With rMGGAC, we obtain for the (110) surface plane of L10 CoNi (5.1 Å slab) (remark: doubtful: the run may have ended in a false, metastable or unconverged electronic or spin state) a work function of 4.72 eV.